fluorinated monoclinic HfO2(-111), with 18.3 F per nm², surface O atom (bonded to 3 Hf; 4.7 Å below the adsorbate-free surface's top heavy atom; one of 2 alike) beside intact adsorbed MgCp2, coverage 0.76 per nm² by r2SCAN on r2SCAN+rVV10 geometries (remark: the surface is metastable, as it has a lower form; partly dissociated, with a bond stretched by over 18%; a bond of the surface opens) => ground-state QTAIM charge of O -1.27 e, final-state partial charge on O from Bader analysis, including the charge of the core hole -0.77 e, full span of initial-state O 1s XPS shifts within the set of like atoms (highest − lowest) 0.06 eV
unfunctionalized (0001) face of hexagonal La2O3, surface O atom (bonded to H and 3 La; 0.5 Å above the adsorbate-free surface's top heavy atom) beside reacted EtSH (split into C2H5S (on La) and H (on O)), coverage 0.83 per nm² by r2SCAN on r2SCAN+rVV10 geometries (remark: other products may be lower) => ground-state QTAIM charge of O -1.39 e
hydroxylated α-Al2O3(0001), with 15.3 bridging OH per nm², surface O atom (bonded to H and 2 Al, and to Al of the adsorbate; donating 2 H bonds to O; 0.1 Å above the adsorbate-free surface's top heavy atom) beside intact adsorbed Al(OiPr)3, coverage 0.73 per nm² by r2SCAN on r2SCAN+rVV10 geometries => ground-state QTAIM charge of O -1.55 e, final-state partial charge on O from Bader analysis, including the charge of the core hole -0.94 e
α-cristobalite SiO2(101) with 4.9 single silanols per nm², surface O atom (bonded to H and Si, and to Fe of the adsorbate; donating an H bond to O; 0.3 Å below the adsorbate-free surface's top heavy atom) beside the adsorbed product of the step Fe(CO)5 → Fe(CO)4* + CO, coverage 0.61 per nm² by r2SCAN on r2SCAN+rVV10 geometries (remark: the product may have lower forms) => ground-state QTAIM charge of O -1.45 e
bare monoclinic ZrO2(-111), O atom (bonded to O and 2 Zr of the surface) of adsorbed atomic O, coverage 0.75 per nm² by r2SCAN on r2SCAN+rVV10 geometries (remark: less sure, as electrons probably drifted into a level that the hole pulls down) => final-state partial charge on O from Bader analysis, including the charge of the core hole -0.36 e, screening electrons gained by the adsorbate with the core hole (Bader count, which overstates charge transfer) 0.73
HfZrO4 (space group Pc), Ga on Hf's site next to a vacancy of O, polar orthorhombic phase, Hf and Zr in alternate (001) planes, charge -3, on the O site with 2 Hf at 2.04 to 2.14 Å and 1 Zr at 2.17 Å by r2SCAN => average Bader charge of 3 O atoms 3.2 Å from the defect center (lower-valued of 2 types at that distance) -1.35 e, O QTAIM charge (single atom, 3.2 Å from the defect centre, higher-valued of 2 site types there) -1.31 e, Zr Bader charge (one atom, 3.2 Å from the defect center) 2.40 e, O Bader charge (one atom, 3.3 Å from the defect center) -1.38 e, O Bader charge (one atom, 3.4 Å from the defect center) -1.29 e, O Bader charge (one atom, 3.6 Å from the defect center) -1.35 e
bixbyite In2O3 (space group Ia-3), Al on In's site next to Zr on In's site, charge +1, on the In site with 6 O at 2.18 Å and the In site with 6 O at 2.13 to 2.23 Å by r2SCAN => O Bader charge (one atom, 3.9 Å from the defect center) -1.32 e, In Bader charge (one atom, 3.9 Å from the defect center) 1.94 e, In Bader charge (one atom, 4.4 Å from the defect center) 1.92 e, In Bader charge (one atom, 4.6 Å from the defect center) 1.92 e, In Bader charge (one atom, 5.3 Å from the defect center) 1.94 e
hydroxylated β-Ga2O3(010) (5.8 terminal OH/nm², 5.8 bridging OH/nm²), surface O atom (bonded to H and Ga, and to Ga of the adsorbate; 0.3 Å below the adsorbate-free surface's top heavy atom; one of 2 alike) beside the adsorbed product of the step O-GaMe2* → O-Ga(CH2)* + CH4 (earlier: GaMe3 binds at O-H and loses Me as CH4), coverage 0.73 per nm² by r2SCAN on r2SCAN+rVV10 geometries (remark: the product may have lower forms) => ground-state QTAIM charge of O -1.28 e, final-state partial charge on O from Bader analysis, including the charge of the core hole -0.79 e
amorphous HfO2 between Ti3AlC(001) electrodes, O atom (bonded to 4 Hf at 2.09 to 2.49 Å; 3.9 Å from the defect's centre; 4.2 Å into the amorphous HfO2 from the electrode's outer plane) at interstitial O (1.2 Å outside the electrode's outer plane) in a stack by r2SCAN (remark: one small model of the interface; includes a wider rearrangement of the stack; the stack's own moments are left out) => ground-state QTAIM charge of O -1.38 e, number of electrons gained by the core-ionized atom in bands within ~1 eV of EF 0.00
rutile TiO2 (space group P42/mnm), vacancy of O next to interstitial H, charge +1, atom: O with 3 Ti at 1.84 to 2.01 Å, 3.9 Å from the defect by r2SCAN (remark: the H fills the vacancy) => O Bader charge q (ground state) -1.14 e, shift in the QTAIM atomic charge of O from its value in the defect-free crystal 0.03 e
amorphous Ta2O5 bearing 4.7 OH groups per square nanometer, surface O atom (bonded to H and Ta, and to Al of the adsorbate; 0.8 Å below the adsorbate-free surface's top heavy atom; one of 2 alike) beside the adsorbed product of the step O-H* + AlCl3 → O-AlCl2* + HCl, coverage 0.79 per nm² by r2SCAN on r2SCAN+rVV10 geometries (remark: one small patch, and a learned potential made the glass; the surface is metastable, as it has a lower form; the product may have lower forms) => ground-state QTAIM charge of O -1.37 e, final-state partial charge on O from Bader analysis, including the charge of the core hole -0.99 e, full span of initial-state O 1s XPS shifts within the set of like atoms (highest − lowest) 0.19 eV